r²SCAN+rVV10 run on Cs2CoCrS4 (Fddd) finished: nearest neighbours (Cr–S) = 2.18 Å, nearest neighbours (Co–S) = 2.23 Å, nearest neighbours (Cs–S) = 3.51 Å
r²SCAN run on Zn6P5 (R-3c) finished: nearest neighbours (P–P) = 2.16 Å, nearest neighbours (Zn–P) = 2.38 Å
r²SCAN+U+rVV10 run on InCrBr2Cl (P4/mmm) finished: nearest neighbours (Cr–Cl) = 2.41 Å, nearest neighbours (Cr–Br) = 2.63 Å, nearest neighbours (In–Br) = 3.57 Å
r²SCAN run on Ca3Zn2Ga (P-3m1) finished: nearest neighbours (Ca–Ga) = 3.14 Å, nearest neighbours (Ca–Zn) = 3.15 Å
r²SCAN run on Hf2VCr3 (R-3m) finished: nearest neighbours (Cr–Cr) = 2.54 Å, nearest neighbours (V–Cr) = 2.55 Å, nearest neighbours (Hf–Cr) = 2.98 Å
r²SCAN run on Sr3Ag3Au2 (Cmcm) finished: nearest neighbours (Ag–Au) = 2.78 Å, nearest neighbours (Sr–Ag) = 3.25 Å
r²SCAN run on Nb3AuSn (P21/m) finished: nearest neighbours (Nb–Nb) = 2.82 Å, nearest neighbours (Au–Au) = 2.85 Å, nearest neighbours (Nb–Sn) = 2.89 Å
r²SCAN run on Sr2Ag3Al4Sn (P-4m2) finished: nearest neighbours (Ag–Al) = 2.58 Å, nearest neighbours (Al–Sn) = 2.77 Å, nearest neighbours (Sr–Al) = 3.40 Å
r²SCAN run on NiRh3Zn2 (Cmmm) finished: nearest neighbours (Ni–Rh) = 2.54 Å, nearest neighbours (Rh–Zn) = 2.56 Å
r²SCAN run on Cs2AgSc3F12 (R-3m) finished: nearest neighbours (Sc–F) = 1.97 Å, nearest neighbours (Ag–F) = 2.49 Å, nearest neighbours (Cs–F) = 2.99 Å
r²SCAN run on SrBiGaO4 (Cmcm) finished: nearest neighbours (Ga–O) = 1.80 Å, nearest neighbours (Bi–O) = 2.15 Å, nearest neighbours (Sr–O) = 2.54 Å
r²SCAN run on VAuAl (P4/nmm) finished: nearest neighbours (V–V) = 2.53 Å, nearest neighbours (Au–Al) = 2.64 Å
r²SCAN+rVV10 run on KAcPo2 (R-3m) finished: nearest neighbours (Ac–Po) = 3.42 Å, nearest neighbours (K–Po) = 3.60 Å
r²SCAN run on elpasolite Cs2KYbF6 finished: nearest neighbours (Yb–F) = 2.14 Å, nearest neighbours (K–F) = 2.55 Å, nearest neighbours (Cs–F) = 3.32 Å
r²SCAN run on Rh2ZrAl (P4/mmm) finished: nearest neighbours (Rh–Al) = 2.60 Å, nearest neighbours (Rh–Zr) = 2.85 Å
r²SCAN run on Cs3CuF6 (C2/m) finished: nearest neighbours (Cu–F) = 1.90 Å, nearest neighbours (Cs–F) = 2.81 Å
r²SCAN run on Ni9GaB8 (Cmcm) finished: nearest neighbours (B–B) = 1.72 Å, nearest neighbours (Ni–B) = 2.06 Å, nearest neighbours (Ni–Ga) = 2.42 Å
r²SCAN+U run on Cr2P4O13 (P21/c) finished: nearest neighbours (P–O) = 1.48 Å, nearest neighbours (Cr–O) = 1.91 Å
r²SCAN run on Fr2In(IO3)6 (R-3) finished: nearest neighbours (I–O) = 1.80 Å, nearest neighbours (In–O) = 2.14 Å, nearest neighbours (Fr–O) = 3.12 Å
r²SCAN run on Ho2Fe17C3 (R-3m) finished: nearest neighbours (Fe–C) = 1.88 Å, nearest neighbours (Fe–Fe) = 2.42 Å, nearest neighbours (Ho–C) = 2.51 Å
r²SCAN run on Zr3CoC (Cmcm) finished: nearest neighbours (Zr–C) = 2.31 Å, nearest neighbours (Zr–Co) = 2.64 Å
r²SCAN run on LiCeOS (P4/nmm) finished: nearest neighbours (Ce–O) = 2.34 Å, nearest neighbours (Li–S) = 2.44 Å
r²SCAN+rVV10 run on La3AuSnSe7 (P63) finished: nearest neighbours (Sn–Se) = 2.49 Å, nearest neighbours (Au–Se) = 2.54 Å, nearest neighbours (La–Se) = 3.02 Å
r²SCAN run on Ni5Pt4Cu (C2/m) finished: nearest neighbours (Ni–Pt) = 2.53 Å, nearest neighbours (Ni–Ni) = 2.57 Å, nearest neighbours (Pt–Cu) = 2.61 Å
r²SCAN+rVV10 run on C12H11NO3 (P-1) finished: nearest neighbours (H–O) = 1.00 Å, nearest neighbours (C–H) = 1.08 Å, nearest neighbours (C–O) = 1.23 Å, nearest neighbours (C–C) = 1.38 Å, nearest neighbours (C–N) = 1.38 Å
r²SCAN run on Ti3VRh12 (P4/mmm) finished: nearest neighbours (Rh–Rh) = 2.65 Å, nearest neighbours (V–Rh) = 2.65 Å, nearest neighbours (Ti–Rh) = 2.68 Å
r²SCAN+rVV10 run on Sn3PoS8 (R-3m) finished: nearest neighbours (Sn–S) = 2.58 Å, nearest neighbours (Po–S) = 2.71 Å
r²SCAN+rVV10 run on Y3Sb2As (P-3m1) finished: nearest neighbours (Y–As) = 2.94 Å, nearest neighbours (Y–Sb) = 3.07 Å
r²SCAN run on La3Ti2TaO11 (Pmc21) finished: nearest neighbours (Ti–O) = 1.78 Å, nearest neighbours (Ta–O) = 1.89 Å, nearest neighbours (La–O) = 2.39 Å
r²SCAN run on Pd6Au3Sb (P21/m) finished: nearest neighbours (Pd–Sb) = 2.60 Å, nearest neighbours (Pd–Pd) = 2.74 Å, nearest neighbours (Pd–Au) = 2.77 Å
r²SCAN run on HfMn2Al5 (I4/mmm) finished: nearest neighbours (Mn–Al) = 2.57 Å, nearest neighbours (Hf–Al) = 2.80 Å
r²SCAN+rVV10 run on Ca2InBi5 (I4/mmm) finished: nearest neighbours (Bi–Bi) = 3.43 Å, nearest neighbours (Ca–Bi) = 3.43 Å, nearest neighbours (In–Bi) = 3.43 Å